- InGaZnO4 (amorphous, quench rate = 270 K/ps), O atom (bonded to 1 In and 3 Ga; to 1 In and 2 Ga without the defect; 2.65 Å from the defect) at an O vacancy (charge 0; the missing O was bonded to 1 Ga and 2 Zn; nearest metals Ga at 1.5 Å, Zn at 1.7 Å, Zn at 1.9 Å, Ga at 2.7 Å and Ga at 2.7 Å): r2SCAN (remark: not checked against measurements; a learned potential made the glass; includes a lasting rearrangement of the glass; with the core hole its sign may differ) initial-state O 1s binding-energy shift (relative to its element's mean in the defect-free film) -0.38 eV, initial-state O 1s binding-energy shift (relative to the same atom without the defect) 0.03 eV